## rhombohedral B<sub>2</sub>CS (space group #160)
DFT-r2SCAN results
enthalpy of formation: -0.10 eV per atom

## Ra3BaCo4O12 (space group Pmm2)
DFT-r2SCAN results
enthalpy of formation: -2.01 eV per atom

## CeTc2P2 (space group I4/mmm)
DFT-PBE results
enthalpy of formation: -0.93 eV per atom

## BeSbF5 (space group P-3m1)
r²SCAN+rVV10 results
enthalpy of formation: -2.80 eV per atom